Calculated properties

[GGA-PBEsol] LiPd₂Cu (Fm-3m, no. 225), (110) facet, film thickness 4.2 Å: vacuum work function = 4.26 eV
[PBE+D3(BJ)] SnSSe (Pm, no. 6): a = 6.486 Å, lattice constant b = 3.751 Å, cell length c = 11.82 Å, crystallographic density Dx = 5.305 g/cm3, mean nearest-neighbour (NN) spacing = 2.635 Å, angle between the a and c axes of the conventional cell = 90.06 degrees